Calculated properties

Compound, Space group, System, Method, Remark, Result
La₅P₄S (110), "I4/mmm, No. 139", slab thickness = 11.9 Å, SevenNet-0 (machine-learned potential), -, surface formation energy 0.55 J/m²
lead hexafluorozirconate (PbZrF₆), -, "thin film exposing the (110) face, ca. 9 Å thick", DFT-PBEsol, -, cell length a 5.368 Å; b lattice parameter 6.707 Å; average nearest-neighbor distance 2.088 Å; thickness between the outermost atoms 8.682 Å
La2NiAl4Ge2, I4/mmm, "(101) surface, 4.1 Å film", DFT-r2SCAN, -, average nearest-neighbor distance 2.597 Å; extent of the slab's atomic coordinates along the surface normal 2.701 Å; shortest interatomic contact 2.311 Å
Al₈Mo₂Ti, "Cm, No. 8", -, vdW-DF3-opt2, -, electronic density of states near the Fermi level (within about 0.4 eV) 0.453 states/eV per atom
PtTeY₂, -, "thin film exposing the (112̄0) face, slab thickness of about 10 Å, indexed in the ordered cell, Pt atoms nearest the surface replaced with Pd", HSEsol+SOC, -, electronic density of states near the Fermi level (within about 0.2 eV) 0.427 states/eV per atom
Mo2IrRh, Pmm2, "neutral Rh-on-Mo antisite (site 1 of 2), 32-atom cell, from the pure elements", DFT-HSE06, doubtful: it includes the strain energy of another functional's geometry, E_f -0.30 eV
Al4PN3, Pm-3m, -, HSEsol, -, calculated bandgap energy 1.62 eV
O₃SrTc (100), "C2/m, No. 12", slab thickness = 12.2 Å, DFT-r2SCAN, -, surface formation energy 0.52 J/m²
titanium trisulfide (TiS₃), "P2₁/m, No. 11", "Al dopant on a Ti site, 1/8 substitution", optB88-vdW, doubtful: it includes the strain energy of another functional's geometry, energy of substitution 2.56 eV
C₃Hf₂Ta₂, "R3m, No. 160", -, r2SCAN+SOC, doubtful: it includes the strain energy of another functional's geometry, E_form -0.83 eV/atom
ZrTaC2, P4/nmm, "(100) surface, 8.0 Å film", MS1, -, workfunction 3.31 eV
MoN₂Nb, "P6₃/mmc, No. 194", -, DFT-r2SCAN, -, electronic density of states near the Fermi level (within about 0.2 eV) 0.266 states/eV per atom
ScZrIn, I4mm, "(100) surface, 4.9 Å film", DFT (LDA), doubtful: it includes the strain energy of another functional's geometry, surface formation energy 1.77 J/m²
Hf₂S₂Se₄Zr, "C2/m, No. 12", -, DFT (LDA), -, hole conductivity effective mass (directional harmonic mean) 0.254 m0
HfSe₈TaTi₂, "Cm, No. 8", "freestanding sheet, 2 layers thick", DFT (LDA), -, electronic density of states near the Fermi level (within about 0.2 eV) 0.417 states/eV per atom
CrMo₂W, "P4mm, No. 99", -, DFT (LDA), -, electronic density of states near the Fermi level (within about 0.4 eV) 0.706 states/eV per atom